DFT results

crystal & space group & method & result \\
\hline
Cs2KIrF6 & Fm-3m & DFT (r2SCAN) & electric field gradient (EFG) Vzz at cesium nuclei 0.00 ×10²¹ V/m²; electric field gradient (EFG) Vzz at potassium nuclei 0.00 ×10²¹ V/m²; electric field gradient (EFG) Vzz at iridium nuclei 0.00 ×10²¹ V/m²; electric field gradient (EFG) Vzz at fluorine nuclei 14.3 ×10²¹ V/m²; asymmetry parameter of the electric field gradient at F 0.00 \\
Sr2ScSbO6 & C2/m & r2SCAN with spin–orbit coupling & energy separation of the spin-split valence bands 0.00 meV; spin-splitting parameter α of the valence band 0.00 eV Å; spin-splitting energy ΔE (CB) 0.00 meV; k-linear conduction-band spin-splitting coefficient 0.00 eV Å \\
Sc4SnSbN & Cmcm & DFT (r2SCAN) & ωp 2.25 eV; vF,rms 2.95 ×10⁵ m/s; ρ·λ 30.4 ×10⁻¹⁶ Ω m²; lowest free-carrier plasma energy 1.90 eV; highest plasma frequency ωp in any direction 2.41 eV; ρλ product along the best axis 27.4 ×10⁻¹⁶ Ω m² \\
SrMoON2 & P2_1/c & DFT (r2SCAN) & computed minimum direct band gap 0.84 eV \\
GeNb4Te4 & Pbam & r2SCAN+rVV10 & germanium 4s density of states at the Fermi energy per eV per germanium atom 0.003; germanium 4p density of states at the Fermi energy per eV per germanium atom 0.003; niobium 4d density of states at the Fermi energy per eV per niobium atom 0.23; tellurium 5s density of states at the Fermi energy per eV per tellurium atom 0.003; tellurium 5p density of states at the Fermi energy per eV per tellurium atom 0.10 \\
K2CoCr4O14·2H2O & P-1 & r2SCAN+U & volume per atom 13 Å3/atom \\
Ca3YIn4 & P4/mmm & DFT (r2SCAN) & C11 57.1 GPa; C12 34.4 GPa; C13 37.0 GPa; C33 52.1 GPa; C44 42.2 GPa; C66 43.7 GPa \\
Zr4Pd7Ga6 & Im-3m & DFT (r2SCAN) & Ga 4p electron count per atom (filled states) 2.3; occupied Ga 4p band centre relative to EF -3.15 eV \\
Ni2InSe3 & P-3m1 & DFT (r2SCAN) & incompressibility 63 GPa \\
EuIrAl4Si2 & P4/mmm & DFT (r2SCAN) & incompressibility 103 GPa \\
PrSm3S6 & P2_1/m & r2SCAN+rVV10 & me*[010] 0.44 m₀; electron effective mass perpendicular to the ab plane 0.91 m₀; effective electron mass in the a direction 1.8 m₀ \\
CuIBr & P2_1/c & r2SCAN+U+rVV10 & formation energy from the elements -0.3 eV per atom \\
RhTi2S4 & C2/m & DFT (r2SCAN) & rhodium 4d density of states at the Fermi energy per eV per rhodium atom 0.93; titanium 3d density of states at the Fermi energy per eV per titanium atom 0.94; sulfur 3p density of states at the Fermi energy per eV per sulfur atom 0.17 \\
Li3LaPo3 & R-3 & r2SCAN+rVV10 & unsigned quadrupole coupling constant (QCC) of La 2.09 MHz; max. NQR freq. (La) 0.447 MHz; electric field gradient (EFG) Vzz at polonium nuclei 6.27 ×10²¹ V/m²; asymmetry parameter of the electric field gradient at Po 0.21 \\
CaAl2SiO6 & P2/c & hybrid DFT (HSE06) & computed minimum direct band gap 6.60 eV; computed energy gap including spin-orbit interaction 6.61 eV \\
C24H28O11S2 & C2 & r2SCAN+rVV10 shifted to the HSE06 gap & direct absorption onset at α = 1 μm⁻¹ 5.24 eV; computed excess of the optical onset over the energy gap 0.11 eV; direct absorption onset at α = 10 μm⁻¹ 5.37 eV; direct-transition absorption coefficient α(589 nm) 0.00 per μm; ideal PCE at 0.5 μm absorber thickness (direct transitions only) 0.0 % \\